Compound, Space group, Case, Method, Remark, E_form [eV]
NbMoS2Se2, No. 187, "neutral vacant sulfur site, 24-atom supercell, referenced to the pure elements", r2SCAN+D3(BJ), -, 2.75
tetragonal WSi2, I4/mmm, "neutral N interstitial, under -1.2% of biaxial strain in the (001) plane, 27-atom cell, W-rich", PET-OMAD-S (machine-learned potential), -, 2.77
InAlSb2, R3m, "neutral In interstitial, 28-atom cell, from the pure elements", DFT-r2SCAN, doubtful, 2.11
GaSb, No. 119, "neutral antimony antisite on the gallium site, 32-atom host supercell, Ga-rich regime", DFT-r2SCAN, -, 0.16
ordered Sc0.8In0.2N, No. 166, "neutral vacant nitrogen site (site 3 of 3), 30-atom supercell, referenced to the pure elements", DFT-PBEsol, -, 3.76
W2MoSi6, No. 69, "neutral vacant tungsten site, 27-atom supercell, referenced to the pure elements", DFT-PBEsol, doubtful: it includes the strain energy of another functional's geometry, 3.57
Pb2ZrTiO6, No. 25, "neutral oxygen interstitial, 30-atom supercell, referenced to the pure elements", revTPSS, doubtful: it includes the strain energy of another functional's geometry, 0.92
WMoTeSe3, No. 8, "neutral oxygen interstitial defect, 24-atom supercell, referenced to the pure elements", DFT-PBEsol, doubtful: it includes the strain energy of another functional's geometry, 0.25